[r2SCAN] In3Cu8Y in No. 160: ε_2^inter(0.5 eV) = 91, ε_2^inter(0.75 eV) = 68, ε_2^inter(1 eV) = 63, ε_2^inter(1.25 eV) = 49, ε_2^inter(1.5 eV) = 46, ε_2^inter(2 eV) = 25
[r2SCAN] L10 NiCo: logarithmic volume derivative of the magnetic moment = 0.49, bulk modulus = 222 GPa